Calculated properties

monoclinic Mg4Hg2Se2TeS3 in No. 5 by WC → calculated smallest direct gap 1.129 eV
orthorhombic ordered Ta0.5Nb0.5N in No. 26 by DFT (PBEsol) (remark: without LO-TO splitting) → top optical phonon 629 cm⁻¹
Ti3S2Se3Te in P3m1 by rVV10 → calculated band gap 0.00 eV
tetragonal Zr2PdAu3 in No. 99 by AM05 → energy of formation -0.71 eV per atom
tetragonal Pt3ZnGa2 in No. 123 by DFT (PBEsol) → volume 14.5 Å³ per atom
orthorhombic In2Al3As3P2 in No. 44 by MS2 (remark: doubtful: it includes the strain energy of another functional's geometry) → energy of formation -0.46 eV per atom
triclinic Zr3CuAu2Ga3Sn3 in No. 2, (010) plane strained biaxially by -2% by HSE06 hybrid DFT → volume 18.5 Å³ per atom
hexagonal AuCuGa2O4 in No. 187, using the AgCuGa2O4 cell parameters by HSE06 hybrid DFT (remark: without LO-TO splitting) → top optical phonon 743 cm⁻¹
rhombohedral Sc2YAlO6 in No. 148 by DFT (PBEsol) (remark: doubtful) → hole mass (harmonic mean over directions) 1.460 m_e
tetragonal ordered Ba0.75Sr0.25 in No. 139 by rMS-RPBEl → volume 67.6 Å³ per atom
monoclinic MnNi2 in No. 12 by BEEF-vdW (remark: not the ground state) → net moment 1.55 μB per atom
monoclinic ordered Pt3Si0.5Ge1.5 in No. 12 by r²SCAN+SOC → density of states within about 0.2 eV of the Fermi level 0.369 states/eV per atom